Computed values

Y3SiGeF (P-4m2), superlattice period 2 + 2 / PBE / volume 23.8 Å³/atom
CaMgAsBr (Pmm2) / PET-OMat-S (machine-learned potential) / volume 33.4 Å³/atom
ordered In0.25Ga0.75As0.5P0.5 (Pm) / PET-OMAD-S (machine-learned potential) / volume 22.7 Å³/atom
TiCrN2 (P4/nmm), superlattice period 4 + 4 / MACE-MPA-0 (machine-learned potential) (remark: not the ground state) / volume 9.2 Å³/atom